Crystal; Case; Theory; Remark; Result
Al1 N1; yttrium atom occupying an aluminum lattice site next to an aluminum monovacancy, lowest-energy configuration for each charge state; DD-r²SCAN; not checked against measurements; "charge-state -3 relaxation volume, Fermi level pinned to the valence band edge 17.2 Å3; charge-state -3 relaxation volume, Fermi level pinned to the conduction band edge -3.9 Å3; sensitivity of the defect formation energy to biaxial tensile strain in the (001) plane, charge state -3, electron chemical potential at the VBM -927 meV/%; strain derivative of the defect formation energy for uniaxial stress along [100] (tensile strain positive), charge state -3, E_F at the VBM, minimum over defect orientations -346 meV/%; formation energy change per unit tensile strain under [100] uniaxial stress, highest value over orientations, q = -3, E_F at the valence band maximum -322 meV/%"
gas-phase dissociative electron attachment e⁻ + SiMe(SH) → SiMe + SH⁻; -; r²SCAN-D4//ωB97X-D3(BJ); not checked against measurements; E_th (thermochemical, 0 K) 1.54 eV